{"compound": "pyrite-type titanium dioxide", "method": "vdW-DF-C09", "shear modulus (Hill average) [GPa]": 110.5, "Young's modulus (Hill average) [GPa]": 291.6, "elastic constant C11 [GPa]": 439.4, "elastic constant C12 [GPa]": 183.7, "elastic constant C44 [GPa]": 100.3, "experiment": "TiO2 (rutile, P42/mnm): shear modulus = 112.44 GPa (single crystal, 298 K, Hill average from single-crystal constants, ultrasonic pulse); TiO2 (tetragonal): Young's modulus = 283 GPa"}
{"compound": "orthorhombic Ga3PAs2", "space_group": "Imm2, no. 44", "method": "PET-OMat-S (machine-learned potential)", "shear modulus (Hill average) [GPa]": 41.07, "Young's modulus (Hill average) [GPa]": 101.4, "Poisson's ratio (Hill average)": 0.235, "Vickers hardness (empirical estimate) [GPa]": 6.201, "longitudinal speed of sound in a polycrystal [km/s]": 5.003, "transverse speed of sound in a polycrystal [km/s]": 2.944}
{"compound": "cubic LiCoAl2", "space_group": "Fm-3m, no. 225", "method": "MACE-MPA-0 (machine-learned potential)", "shear modulus (Hill average) [GPa]": 70.64, "Young's modulus (Hill average) [GPa]": 173.0, "elastic constant C11 [GPa]": 165.1, "elastic constant C12 [GPa]": 74.52, "elastic constant C44 [GPa]": 95.15, "Poisson's ratio (Hill average)": 0.225}
{"compound": "monoclinic InSbSeTe2", "space_group": "P21/m, no. 11", "method": "PET-OMAD-S+D3(BJ) (machine-learned potential)", "shear modulus (Hill average) [GPa]": 19.89, "Young's modulus (Hill average) [GPa]": 52.45, "Poisson's ratio (Hill average)": 0.318, "longitudinal speed of sound in a polycrystal [km/s]": 3.277, "transverse speed of sound in a polycrystal [km/s]": 1.692, "elastic Debye temperature [K]": 187.4}
{"compound": "half-Heusler TiNiGe", "method": "rSCAN", "shear modulus (Hill average) [GPa]": 94.61, "Young's modulus (Hill average) [GPa]": 237.5, "elastic constant C11 [GPa]": 270.7, "elastic constant C12 [GPa]": 107.3, "elastic constant C44 [GPa]": 104.3}
{"compound": "monoclinic GaAlB2N4", "space_group": "Pm, no. 6", "method": "PET-OMat-S (machine-learned potential)", "shear modulus (Hill average) [GPa]": 127.2, "Young's modulus (Hill average) [GPa]": 323.0, "Poisson's ratio (Hill average)": 0.270, "Vickers hardness (empirical estimate) [GPa]": 19.20, "longitudinal speed of sound in a polycrystal [km/s]": 9.781, "transverse speed of sound in a polycrystal [km/s]": 5.491}
{"compound": "cubic MgCdIn4O8", "space_group": "F-43m, no. 216", "method": "SevenNet-l3i5 (machine-learned potential)", "shear modulus (Hill average) [GPa]": 49.34, "Young's modulus (Hill average) [GPa]": 131.9, "elastic constant C11 [GPa]": 181.7, "elastic constant C12 [GPa]": 110.8, "elastic constant C44 [GPa]": 61.53, "Poisson's ratio (Hill average)": 0.337}
{"compound": "Cu2InGaO4", "space_group": "P2/m", "method": "MACE-MPA-0+D3(BJ) (machine-learned potential)", "shear modulus (Hill average) [GPa]": 45.05, "Young's modulus (Hill average) [GPa]": 121.6, "Poisson's ratio (Hill average)": 0.349, "longitudinal speed of sound in a polycrystal [km/s]": 5.607, "transverse speed of sound in a polycrystal [km/s]": 2.698, "elastic Debye temperature [K]": 388.1}